compound	space group	case	theory	remark	result
non-crystalline HfO₂ with 6.7 surface OH groups per square nanometer	-	trichloro(cyclopentadienyl)hafnium adsorbed, in-plane cell area 1.19 nm²	r²SCAN+rVV10	one patch of a glass that a learned potential made	change in the cell's dipole moment on adsorption (positive if its positive end points outward) -0.19 e Å; zero-point correction to the adsorption energy 0.06 eV; harmonic entropy of adsorption (250 °C, 1 bar) -217 J/(mol K)
orthorhombic ZrSi	Cmcm	O in an interstitial position (Oᵢ)	DFT-r2SCAN	not checked against measurements	formation energy relative to that of O's most stable site (extreme Zr-rich limit, where a native defect costs no energy) 2.17 eV; formation energy relative to that of O's most stable site (extreme Si-rich limit, where a native defect costs no energy) 0.00 eV; formation energy relative to that of O's most stable site (chemical potentials midway between their two extremes) 0.22 eV
alpha-ThSi2-type LaSi₂	I4₁/amd	-	DFT-r2SCAN	not checked against measurements	electron-phonon coupling constant λ 0.542; transport electron-phonon coupling constant λ_tr (along a) 0.539; transport electron-phonon coupling constant λ_tr (along c) 0.510; logarithmic average phonon energy ω_log 20.0 meV
thermal ALD of NiAl on Al/Ni-terminated NiAl(110) from Ni(Me-amd)2, then AlH3(N(CH3)3)	-	doses: 10 Pa for 2 s then 100 Pa for 10 s, with 5 s purges, Me-amd: N,N'-dimethylacetamidinate	a mean-field microkinetic model on optB88-vdW//rev-vdW-DF2 (worse than guessing on published processes)	this model missed its lab check; growth from the precursor alone may be false; the precursor already loosens a ligand as it lands; the model has no sink for the precursor's carbon, so any that stays limits growth; the cycles deposit an excess of the co-reactant's metal, off the film's composition, with solid AlN favoured; the amount may depend on the film's assumed reach; the co-reactant alone keeps depositing its own metal	net Al growth per cycle (100 °C) 1e+06 atoms/nm²; net Ni growth per cycle (100 °C) 4.8 atoms/nm²
the intrinsic stacking fault on (111) in a random zinc-blende Ga0.5In0.5As alloy	-	without segregation	DFT-r2SCAN	this method missed its lab check	fault energy 36.2 mJ/m²
formation of BCl₂ and SiH₃Cl from BCl₃ and SiH₃ via gas-phase abstraction	-	-	ωB97M-V//ωB97X-D3(BJ)	-	reaction enthalpy at 298 K 43.3 kJ/mol; Gibbs energy of reaction at 100 °C and 1 bar 37.9 kJ/mol; Gibbs energy of reaction at 200 °C and 1 bar 36.7 kJ/mol; Gibbs energy of reaction at 300 °C and 1 bar 35.4 kJ/mol; Gibbs energy of reaction at 400 °C and 1 bar 34.3 kJ/mol
gaseous Ru(CO)2(PF3)	-	name: dicarbonyl(trifluorophosphine)ruthenium	PBE0-D3(BJ)//ωB97X-D3(BJ)	not checked against measurements	vertical ionization energy 8.07 eV; adiabatic ionization energy 7.34 eV; vertical electron affinity 1.64 eV; adiabatic electron affinity 2.06 eV; anion vertical detachment energy 2.54 eV
reaction cod* → cyclo[CH2CH2CHCHCH2CHCHCH]* + H* on Rh(111)	-	cod: 1,5-cyclooctadiene	harmonic transition-state theory on RPBE//rev-vdW-DF2	-	log10 of the forward rate constant in s⁻¹ (200 °C) 10.1; log10 of the forward rate constant in s⁻¹ (300 °C) 10.6; log10 of the forward rate constant in s⁻¹ (400 °C) 11.0; log10 of the backward rate constant in s⁻¹ (300 °C, per site at unit coverages) 5.7; log10 of the reaction probability per collision from the gas (300 °C) -8.4
amorphous In-Ga-Zn oxide (In:Ga:Zn = 1:3:2)	-	Zn atom (bonded to 5 O; 3.72 Å from the defect) at interstitial H (charge -1; as H on metal; nearest metals Zn at 1.6 Å, Ga at 1.8 Å, Zn at 2.8 Å, Zn at 2.9 Å and Ga at 2.9 Å)	LAK on r²SCAN geometries	such values missed their lab check; a learned potential made the glass; usually not the lowest form at this charge	quadrupole coupling C_Q of ⁶⁷Zn -9.2 MHz
aqueous cleavage of the Si-O bond of Si(CH2Cl)(OH)2-OSiH3 (a cluster model of a low-k film or a silane's monolayer) by water (helped by H3PO4)	-	3 additional explicit water molecules, 1 M etchant, associative mechanism	ωB97M-V/SMD//B3LYP-D4	this method missed its lab check	gas-phase electronic part of the Gibbs energy barrier at 25 °C -65.9 kJ/mol; continuum solvation part of the Gibbs energy barrier at 25 °C 75.5 kJ/mol; zero-point part of the Gibbs energy barrier at 25 °C 15.7 kJ/mol; thermal enthalpy part of the Gibbs energy barrier at 25 °C -7.3 kJ/mol; entropic (-TΔS) part of the Gibbs energy barrier at 25 °C 72.8 kJ/mol
the reaction TiI4* + SiI3* → TiI3* + SiI4* on Si-terminated TiSi(210) (axes b < c < a)	-	-	optB88-vdW//rev-vdW-DF2	the same calculation in rev-vdW-DF2 missed its lab check; an adsorbate has partly split; close to its periodic image, so may depend on the cell's size; a lower path, on which other bonds change too, may exist; a much lower path may exist	activation barrier from the separately adsorbed reactants 2.40 eV
reaction Ir(MeCp)(cod)(g) + 9/2 CH3CH2OH(g) → Ir(s) + 9/2 CH3CHO(g) + 7 C2H4(g)	-	cod: 1,5-cyclooctadiene	r²SCAN+rVV10//rev-vdW-DF2	this method missed its lab check, putting depositions too far uphill	electronic reaction energy 6.35 eV; reaction free energy with each gas at 1 bar (200 °C) 0.38 eV; reaction free energy with each gas at 1 bar (300 °C) -0.70 eV; reaction free energy with each gas at 1 bar (400 °C) -1.77 eV
amorphous SiO₂ with one OH group per six Si atoms (Si₃₆O₇₅H₆ model)	-	one Ar atom, bottleneck site of one supercell, within a ring formed by 10 Si and 10 O atoms, centred 0.64 Å from the closest atom of the undistorted network, shortest contact Ar···H = 2.32 Å	r²SCAN on r²SCAN+rVV10 geometries	not checked against measurements; the glass is a bond-switching model	barrier to permeation (highest point of the easiest path through the glass, relative to the free gas) 2.04 eV; barrier to diffusion (highest point of the easiest path through the glass, relative to the lowest site) 2.11 eV
carbon-doped germanium (Fd-3m) with a substitutional dopant concentration of 6.8×10²⁰ cm⁻³ (1.56 at.%)	-	regularly spaced neutral dopants, constrained to the pristine r2SCAN cell, no SO coupling, CBM assigned to the L point	HSE06 on r²SCAN geometries	not checked against measurements	number of free carriers per dopant in the host's bands 0.00
Ag	Fm-3m	Cu-In pair (Cu on Ag's site and In on Ag's site), 108-site supercell, 2.87 Å apart, on lattice sites 2.90 Å apart, sharing 4 host neighbours	PBEsol on rescaled r²SCAN geometries	the same calculation in r2SCAN missed its lab check on indium's pairs in Cu and Ag	binding energy (positive if they attract) 0.022 eV
gaseous CuCl(N2)⁻	-	doublet, anion of: chloro(dinitrogen)copper	ωB97X-D3(BJ)	-	zero-point energy 0.191 eV
non-crystalline Al₂O₃ with 7.2 surface OH groups per square nanometer	-	full inhibitor layer of octylphosphonic acid (bound by OctPO3H2 → OctPO3H2*), in-plane cell area 1.11 nm², areal density of 4.5 molecules/nm²	r²SCAN+rVV10	this method missed its lab check on layers' densities and losses; one patch of a glass that a learned potential made; some protons have moved; the slab has a lower form	mean reaction energy per molecule -2.32 eV; reaction energy of putting back the most weakly held molecule -2.04 eV
reaction Ru(EtCp)2* → Ru(cyclo[C(CH2CH3)CCHCHCH])(EtCp)* + H* on Ru(10-15)	-	-	rev-vdW-DF2	the barrier may be too low, as DFT didn't follow the whole path	C-H distance in the transition state (breaking bond) 1.42 Å; magnitude of the transition state's imaginary frequency (rigid slab) 440 cm-1; net Bader charge on the adsorbate in the transition state -0.26 e; zero-point correction to the forward barrier -0.04 eV
Cd-doped polar orthorhombic HfO₂ (Pca2₁) with Cd on 3.12% of cation sites and charge-compensating vacancies on 1.56% of O sites	-	stress-free, Hf₃₁CdO₆₃ SQS supercell, one configuration	DFT-HSE06	-	mean static permittivity (at fixed strain) 20.7; static permittivity along the long axis a (at fixed strain) 18.4; static permittivity along b (at fixed strain) 21.9; static permittivity along the polar axis c (at fixed strain) 21.7
surface reaction Si₃H₈* + I* → SiH₃SiH₂SiH₂* + HI* on the Si-terminated TaSi₂(10-12) surface	-	-	RPBE//rev-vdW-DF2	not checked against measurements; the surface itself rearranges	reaction energy (each species adsorbed separately) 0.55 eV
amorphous 10:1:1 indium-gallium-zinc oxide	-	In atom (bonded to 5 O; 3.47 Å from the defect) at an O vacancy (charge +2; the missing O was bonded to 3 In; nearest metals In at 2.3 Å, In at 2.5 Å, In at 3.0 Å, In at 3.2 Å and In at 3.5 Å)	LAK on r²SCAN geometries	such values missed their lab check, which had only other elements; a learned potential made the glass; the sign means little, as η is near 1	quadrupole coupling C_Q of ¹¹⁵In -299 MHz
CH₃CH(CH₃)O* → CH₃C(CH₃)O* + H* on W(110)	-	-	rev-vdW-DF2	this method missed its lab check	activation barrier from the adsorbed reactant 0.83 eV
PCl3 adsorbed on bare monoclinic ZrO2(-111)	-	coverage 0.75 per nm², intact	r²SCAN+rVV10	not checked against measurements; at best metastable, as a reacted form is lower in r2SCAN+rVV10	adsorption energy (negative if bound) -1.05 eV
tetragonal (P42/nmc) HfO₂:La with La at a cation-site fraction of 12.5% and compensating V_O at an O-site fraction of 3.12%	-	stress-free, Hf₂₈La₄O₆₂ SQS supercell, one configuration	r²SCAN+rVV10	the tetragonal cell is distorted, and is tetragonal only on average; nearer to cubic than to tetragonal	mean Born effective charge of La 4.22 e; mean Born effective charge of Hf 5.21 e; mean Born effective charge of O -2.63 e
amorphous In-Ga-Zn oxide (In:Ga:Zn = 3:1:1)	-	In atom (neighbours O at 2.06, 2.09, 2.14, 2.21 and 2.35 Å; nearest metal Ga at 2.92 Å; 2.71 Å from the defect) at an O vacancy (charge +1; the missing O was bonded to 3 In and 1 Zn; nearest metals In at 2.1 Å, In at 2.3 Å, Zn at 2.6 Å, In at 2.7 Å and Zn at 2.9 Å)	HSE06 on r²SCAN geometries	a learned potential made the glass; it may ionize in a larger cell; this form is never the stable one in HSE06	net s spin on the atom (in its PAW sphere) 0.009 electrons; net p spin on the atom (in its PAW sphere) 0.002 electrons; net d spin on the atom (in its PAW sphere) 0.001 electrons
ZnO:Ti with compensating cation vacancies, layered hexagonal with the layers fixed flat, cation-site fractions 2.08% Ti and 2.08% vacant	-	stress-free, Zn₄₆TiO₄₈ SQS supercell, one configuration	DFT (LDA)	not checked against measurements	energy relative to the wurtzite phase 103.1 meV per formula unit
bilayer of α-In2Se3-type Ga2S3 (fourfold side down) in AbBcA CaAbC stacking	-	sites labeled bottom to top, uppercase for anions and lowercase for cations	rev-vdW-DF2	not checked against measurements	electrostatic potential step (vacuum above minus below) -2766.3 mV; interlayer shear mode of rigid layers 14.8 cm-1; interlayer breathing mode of rigid layers 29.2 cm-1
non-crystalline InGaZnO₄ formed by cooling at 3 kelvin per picosecond	-	O atom (bonded to 1 In, 2 Ga and 1 Zn at 1.88 to 2.45 Å), melt-quench model no. 1, without defects	HSE06 on r²SCAN geometries	such values missed their lab check; a learned potential made the glass	quadrupole coupling C_Q of ¹⁷O -5.19 MHz
Si(100)-(2×1), with one H on each dimer atom, then modified (H replaced by F: 6.8 per nm²)	-	recoil ejection of SiF from the surface, kick along the outward normal to the group SiF as a whole, which has 3 Si-Si bonds to the surface and whose Si lies 1.51 Å below the highest atom, 1.18 nm² cell at 0 K, one trajectory after a recoil of 8.461 eV	r²SCAN molecular dynamics	-	rise of the SiF (at 9.01 fs) 0.52 Å; rise of the SiF (at 18.86 fs) 1.02 Å; rise of the SiF (at 30.74 fs) 1.52 Å; rise of the SiF (at 45.5 fs) 2.02 Å; rise of the SiF (at 61.26 fs) 2.51 Å; rise of the SiF (at 81.16 fs) 3.04 Å
an isolated pair of neutral Al and Rh atoms	-	lowest electronic state found, positive if the Rh end is positive	scalar-relativistic r²SCAN	-	dipole moment (1.8 Å apart) 0.27 D; dipole moment (2 Å apart) 0.56 D
gas-phase reaction W(O)H4 → W(O)H3 + H	-	-	PBE0-D3(BJ)	not checked against measurements	bond dissociation enthalpy at 298 K 262.5 kJ/mol; reaction entropy at 298 K and 1 bar 125 J/(mol K)
non-crystalline SiO₂ carrying 4.1 OH per nm² of surface	-	C atom (in a molecule with no bond to the surface; bonded to 2 H, C and Ru; one of 2 alike) of intact adsorbed (2,4-dimethylpentadienyl)(ethylcyclopentadienyl)ruthenium, coverage = 0.69/nm2	HSE06 ΔSCF on r²SCAN+rVV10 geometries	its lab check passed, but had no case like this; one small patch, and a learned potential made the glass; the surface is metastable, as it has a lower form	core-level C 1s binding energy (from the vacuum level of the adsorbate-free surface, calibrated to one measured line) 289.28 eV